Simulation summary

Compound, Case, Functional, Remark, Segregation energy from its most stable site in bulk Mo (negative if bound) [eV]
O interstitial at the asymmetric Σ17 (1 5̄ 5)/(7̄ 1̄ 1) grain boundary in bcc Mo (misorientation 61.9°), "stability rank 32 (of 60 sites, from the most stable down) by ML interatomic potential, 0.71 solute atoms per nm² of area", RPBE, not checked against measurements, -1.08